Ca2BiO2(PO4) (Cmc21); HSE; calculated band gap: 4.75 eV